Calculated properties

Within HSE06 ΔSCF on r2SCAN geometries, a vacancy of Ge next to interstitial F in diamond-cubic Ge in Fd-3m (at the measured lattice, charge -3, atom: Ge with 1 F at 1.79 Å and 3 Ge at 2.42 to 2.43 Å, 1.8 Å from the defect) (remark: such values missed their lab check; one k-point can split like atoms by about 0.3 eV) is found to have a Ge 2p BE shift vs. pristine crystal of 0.06 eV.
A Ge atom (bonded to 3 Si at 2.40 to 2.54 Å; 2.1 Å from the defect's centre; 2.1 Å into the Si0.5Ge0.5 from the interface) at a Si vacancy (charge 0; 0.7 Å into the Si0.5Ge0.5 from the interface) in a stack of pseudomorphic Si0.5Ge0.5 on Si(001) was studied in HSE06 ΔSCF (remark: atoms' shifts narrowly missed their lab check; one small model of the interface), where its change in the same atom's Ge 2p binding energy on introducing the defect equals -0.12 eV.